Simulation summary

With SCAN, we obtain for K2TaCl6 [Fm-3m] a DOS within ~0.2 eV of EF of 0.991 states/eV per atom. Calculations on KRuO₃ [R3̄, No. 148] with DFT-PBEsol yield a formation enthalpy of -1.3 eV atom⁻¹.